First-principles data

Sn (110)/rhombohedral MoS2 (0001) stack by r²SCAN+rVV10 with HSE06 band edges (remark: this method failed a lab check: a barrier's change between two metals on one substrate) => φ_Bn 0.60 eV, φ_Bp 0.82 eV
TiAlN2 (001) [rock salt (100)]/SrSi6N8 (100) stack by r²SCAN+rVV10 with HSE06 band edges (remark: this method failed a lab check: a barrier's change between two metals on one substrate) => φ_Bn 1.80 eV, φ_Bp 2.64 eV